Simulation summary

Formula; Symmetry; Case; Theory; Remark; Result
YRhBi2; P4/nmm; (100) surface, 4.5 Å film; HSE06; doubtful; electron affinity 3.96 eV
Hf4Mn3Ir; Pmmm; -; HISS; -; volume 16.2 Å³ per atom
SrIrGaO₆; P312, #149; -; r2SCAN; -; density of states within about 0.2 eV of the Fermi level 0.694 states/eV per atom
Au₂CuIn; I4̄m2, #119; mercury dopant on an indium site, 1 in 9; r2SCAN; -; substitution energy 0.68 eV
RbErO2; R-3m; (11-20) surface, 5.2 Å film; PBEsol; -; net moment 0.75 μB per atom
(010) AlCu surface; P2₁/m, #11; 8.0 Å film; HSE12; -; density of states within about 0.2 eV of the Fermi level 0.243 states/eV per atom
MgZn₆O₇; R3, #146; neutral hydrogen interstitial, 28-atom cell, from the pure elements; LDA; doubtful: it includes the strain energy of another functional's geometry; defect formation energy 0.86 eV
Ag₃Au₃Cu; Imm2, #44; -; EAM (force field); doubtful: the cell and its end members may not have kept one structure; energy of mixing from Ag6Cu and Au6Cu in the Immm structure 1.676 meV/atom
Be₃CuS₄; P4̄3m, #215; -; r2SCAN; -; "density 2.990 g/cm³; mean distance to the nearest neighbour 2.131 Å; lattice constant a 4.953 Å; mean distance from Be to its 4 nearest neighbours 2.117 Å; mean distance from Cu to its 4 nearest neighbours 2.234 Å"
(110) Ga₂PBi surface; I4̄2d, #122; 8.3 Å film; HISS; -; electron affinity 3.62 eV
(100) Mg₂Sn₂GeO₈ surface; C2/m, #12; 15.0 Å film; PBEsol; -; electron affinity 4.02 eV
ordered Cs₀.₅Rb₀.₅BrF; I4mm, #107; -; HSE06; -; mean electron mass 1.23 electron masses